Calculated properties

Crystal  Symmetry  Theory  Result
CdIn4P4S  R3m, No. 160  HSE06+SOC  600 K thermoelectric power (TEP) without doping -813 μV K⁻¹
Ba2MgSbAs  Cmc21, No. 36  HSE06+SOC  undoped thermopower at 600 K with ∇T along c -182 μV K⁻¹